{"formula": "quartz (SiO2)", "sg": "P3_221, no. 154", "case": "oxygen–sulfur defect pair (O_{i}–S_{O}), charge +1, spin 1/2, about C1 symmetry, nucleus: S with 1 O at 1.57 Å and 1 Si at 2.17 Å, part of the defect and with the most spin", "xc": "PBEsol on HSE06 geometries", "remark": "the sign means little, as η is near 1", "quadrupole coupling eQVzz/h of ³³S [MHz]": 35.3}
{"formula": "4H-SiC", "sg": "P6_3mc, no. 186", "case": "oxygen–sulfur defect pair (O_{i}–S_{C}), 4H polytype, charge +1, spin 1/2, on the quasi-cubic site of C, about C1 symmetry, nucleus: S with 4 Si at 2.17 to 2.30 Å, part of the defect, 5.59 Å from the atom with the most spin", "xc": "hybrid DFT (HSE06)", "remark": "this charge is never the stable one", "quadrupole coupling eQVzz/h of ³³S [MHz]": 6.94, "field-gradient asymmetry η": 0.08, "net spin on the atom (in its Voronoi cell) [electrons]": 0.001, "net p spin on the atom (in its PAW sphere) [electrons]": 0.001}